DFT results

Tl3NbSe4 (space group #217)
functional: DFT-PBE
theoretical density: 6.526 g/cm³
mean distance to the closest neighbouring atom: 2.743 Å
lattice constant a: 8.042 Å
average distance from the Nb site to its 4 nearest neighbors: 2.419 Å

Y3Sc2Ga3N8 (space group #8)
functional: DFT (r2SCAN)
theoretical density: 5.511 g/cm³
mean distance to the closest neighbouring atom: 2.049 Å
lattice constant a: 22.43 Å
cell length b: 3.300 Å
c-axis lattice parameter: 5.521 Å
lattice parameter β (conventional cell): 91.76 deg

AlB2-type NbB2 (space group #191)
functional: DFT-PBEsol
theoretical density: 6.972 g/cm³
mean distance to the closest neighbouring atom: 2.001 Å
lattice constant a: 3.096 Å
c-axis lattice parameter: 3.286 Å
average distance from the Nb site to its 12 nearest neighbors: 2.428 Å
lab value: density = 6.97 g/cm³ (hexagonal), a = 3.09, c = 3.31 Å (C32)

Ir2Si3 (space group P-3m1)
functional: DFT-PBE
theoretical density: 10.48 g/cm³
mean distance to the closest neighbouring atom: 2.435 Å
lattice constant a: 4.054 Å
c-axis lattice parameter: 5.216 Å
average distance from the Ir site to its 7 nearest neighbors: 2.508 Å

ordered Sn0.5Ge0.25Si0.25O2 (space group #82)
functional: DFT-PBE
theoretical density: 6.159 g/cm³
mean distance to the closest neighbouring atom: 1.798 Å
lattice constant a: 4.791 Å
c-axis lattice parameter: 10.95 Å
average distance from the Sn site to its 8 nearest neighbors: 2.234 Å

ZrAlC2 (space group #123)
functional: DFT-PBE
theoretical density: 5.011 g/cm³
mean distance to the closest neighbouring atom: 2.234 Å
lattice constant a: 3.248 Å
c-axis lattice parameter: 4.468 Å
average distance from the Al site to its 6 nearest neighbors: 2.276 Å

WNb3S7Se (space group #156)
functional: PBE+D3(BJ)
theoretical density: 5.673 g/cm³
mean distance to the closest neighbouring atom: 2.460 Å
lattice constant a: 3.276 Å
c-axis lattice parameter: 24.13 Å
average distance from the Nb site to its 6 nearest neighbors: 2.478 Å

NbW (space group #65)
functional: DFT-PBE
theoretical density: 13.59 g/cm³
mean distance to the closest neighbouring atom: 2.795 Å
lattice constant a: 3.236 Å
cell length b: 4.559 Å
c-axis lattice parameter: 4.585 Å
average distance from the W site to its 8 nearest neighbors: 2.801 Å

Ni2HgGe (space group #225)
functional: DFT-PBEsol
theoretical density: 11.73 g/cm³
mean distance to the closest neighbouring atom: 2.619 Å
lattice constant a: 6.047 Å
average distance from the Hg site to its 8 nearest neighbors: 2.619 Å

Pb3C2Ge (space group #156)
functional: DFT-PBE
theoretical density: 8.488 g/cm³
mean distance to the closest neighbouring atom: 2.392 Å
lattice constant a: 3.973 Å
c-axis lattice parameter: 10.28 Å
mean distance between the Pb site and its first-shell neighbors: 2.378 Å

AuSb4 (space group #15)
functional: DFT (r2SCAN)
theoretical density: 8.149 g/cm³
mean distance to the closest neighbouring atom: 2.799 Å
lattice constant a: 6.496 Å
cell length b: 12.44 Å
c-axis lattice parameter: 6.995 Å
lattice parameter β (conventional cell): 99.60 deg

CsCl-type RhIn (space group Pm-3m)
functional: DFT-PBE
theoretical density: 10.65 g/cm³
mean distance to the closest neighbouring atom: 2.804 Å
lattice constant a: 3.238 Å
average distance from the In site to its 8 nearest neighbors: 2.804 Å
lab value: a = 3.2 Å (CsCl type (B2))

BeIBr (space group #46)
functional: PBE+D3(BJ)
theoretical density: 3.932 g/cm³
mean distance to the closest neighbouring atom: 2.266 Å
lattice constant a: 5.722 Å
cell length b: 5.879 Å
c-axis lattice parameter: 10.84 Å
average distance from the I site to its 2 nearest neighbors: 2.410 Å

ZrSe2 (space group P42/nmc)
functional: DFT-PBE
theoretical density: 5.682 g/cm³
mean distance to the closest neighbouring atom: 2.699 Å
lattice constant a: 4.652 Å
c-axis lattice parameter: 6.730 Å
average distance from the Se site to its 2 nearest neighbors: 2.699 Å
lab value: ZrSe2 (P-3m1): density = 5.47 g/cm³

Pb2SnTiS6 (space group #38), pressure: 2 GPa
functional: DFT-PBEsol
theoretical density: 5.622 g/cm³
mean distance to the closest neighbouring atom: 2.404 Å
shortest Ti–neighbor distance in the first coordination shell: 2.238 Å
maximum distance from Ti to its first-shell neighbors: 2.366 Å
ΔV/V0: -16.07 %

Sr2AlTaO6 (space group P4/mmm)
functional: DFT-PBEsol
theoretical density: 6.627 g/cm³
mean distance to the closest neighbouring atom: 2.079 Å
lattice constant a: 3.924 Å
c-axis lattice parameter: 7.795 Å
average distance from the Sr site to its 12 nearest neighbors: 2.777 Å

PdSi (space group #59)
functional: DFT-PBEsol
theoretical density: 8.025 g/cm³
mean distance to the closest neighbouring atom: 2.494 Å
lattice constant a: 2.903 Å
cell length b: 4.520 Å
c-axis lattice parameter: 4.242 Å
average distance from the Pd site to its 7 nearest neighbors: 2.596 Å
lab value: PdSi (Pnma): density = 7.69 g/cm³

AgHP2O6 (space group #155)
functional: DFT-PBEsol
theoretical density: 5.580 g/cm³
mean distance to the closest neighbouring atom: 1.766 Å
lattice constant a: 4.741 Å
c-axis lattice parameter: 12.24 Å
average distance from the Ag site to its 3 nearest neighbors: 2.078 Å

Al3Ir (space group P63/mmc)
functional: DFT-PBE
theoretical density: 7.768 g/cm³
mean distance to the closest neighbouring atom: 2.677 Å
lattice constant a: 5.437 Å
c-axis lattice parameter: 4.562 Å
average distance from the Al site to its 12 nearest neighbors: 2.747 Å
lab value: c = 7.756 Å (Na3As type)

ordered Ge0.75Sn0.25 (space group #8)
functional: DFT-PBE
theoretical density: 5.194 g/cm³
mean distance to the closest neighbouring atom: 2.540 Å
lattice constant a: 14.02 Å
cell length b: 4.242 Å
c-axis lattice parameter: 12.00 Å
lattice parameter β (conventional cell): 115.2 deg

LaSc2F9 (space group #65)
functional: DFT-PBEsol
theoretical density: 2.888 g/cm³
mean distance to the closest neighbouring atom: 2.047 Å
lattice constant a: 5.957 Å
cell length b: 17.97 Å
c-axis lattice parameter: 4.295 Å
average distance from the La site to its 6 nearest neighbors: 2.271 Å

spinel MnTi2O4, +2% uniaxial strain parallel to [001]
functional: DFT-PBEsol
theoretical density: 4.686 g/cm³
mean distance to the closest neighbouring atom: 1.996 Å
shortest Mn–neighbor distance in the first coordination shell: 1.979 Å
maximum distance from Mn to its first-shell neighbors: 1.979 Å
avg. transverse strain εT: -0.824 %
lab value: unstrained MnTi2O4 (spinel, Fd-3m): density = 4.37 g/cm³ (pycnometry)

HfWSe5 (space group I4mm)
functional: DFT-PBE
theoretical density: 4.417 g/cm³
mean distance to the closest neighbouring atom: 2.420 Å
lattice constant a: 6.843 Å
c-axis lattice parameter: 12.16 Å
average distance from the Se site to its 2 nearest neighbors: 2.482 Å

Al2CS (space group R3m)
functional: DFT-PBEsol
theoretical density: 2.653 g/cm³
mean distance to the closest neighbouring atom: 2.034 Å
lattice constant a: 3.433 Å
c-axis lattice parameter: 18.04 Å
mean distance between the Al site and its first-shell neighbors: 1.987 Å

In2AlSbAs2 (space group #156)
functional: DFT-PBE
theoretical density: 4.934 g/cm³
mean distance to the closest neighbouring atom: 2.618 Å
lattice constant a: 4.370 Å
c-axis lattice parameter: 10.75 Å
average distance from the Sb site to its 4 nearest neighbors: 2.794 Å

C15 HfW2
functional: DFT (r2SCAN)
theoretical density: 16.61 g/cm³
mean distance to the closest neighbouring atom: 2.837 Å
lattice constant a: 7.587 Å
average distance from the W site to its 6 nearest neighbors: 2.682 Å
lab value: density = 16.8 g/cm³ (approximate), a = 7.556 Å (MgCu2 type)

PdPt3Ge2Si2 (space group Pm)
functional: DFT-PBE
theoretical density: 11.54 g/cm³
mean distance to the closest neighbouring atom: 2.476 Å
lattice constant a: 5.806 Å
cell length b: 3.627 Å
c-axis lattice parameter: 6.104 Å
lattice parameter β (conventional cell): 90.08 deg

Co (space group #229)
functional: DFT-PBEsol
theoretical density: 9.275 g/cm³
mean distance to the closest neighbouring atom: 2.393 Å
lattice constant a: 2.763 Å
average distance from the Co site to its 8 nearest neighbors: 2.393 Å
lab value: a = 2.827 Å (bcc); Co (α, hexagonal, P63/mmc): density = 8.9 g/cm³

ordered Hf0.5Zr0.5O2 (space group #65)
functional: DFT-PBEsol
theoretical density: 7.368 g/cm³
mean distance to the closest neighbouring atom: 2.080 Å
lattice constant a: 6.827 Å
cell length b: 6.842 Å
c-axis lattice parameter: 3.220 Å
average distance from the Zr site to its 6 nearest neighbors: 2.096 Å

TiNbS3Te (space group #156)
functional: PBE+D3(BJ)
theoretical density: 5.045 g/cm³
mean distance to the closest neighbouring atom: 2.496 Å
lattice constant a: 3.366 Å
c-axis lattice parameter: 12.23 Å
average distance from the Nb site to its 6 nearest neighbors: 2.478 Å

PbSi6C (space group #1)
functional: DFT-PBEsol
theoretical density: 4.327 g/cm³
mean distance to the closest neighbouring atom: 2.164 Å
lattice constant a: 3.630 Å
cell length b: 6.403 Å
c-axis lattice parameter: 6.758 Å
average distance from the Pb site to its 4 nearest neighbors: 2.682 Å

BaCaTi2O6 (space group P4/mmm)
functional: DFT-PBEsol
theoretical density: 5.108 g/cm³
mean distance to the closest neighbouring atom: 2.099 Å
lattice constant a: 3.918 Å
c-axis lattice parameter: 7.817 Å
average distance from the Ca site to its 12 nearest neighbors: 2.718 Å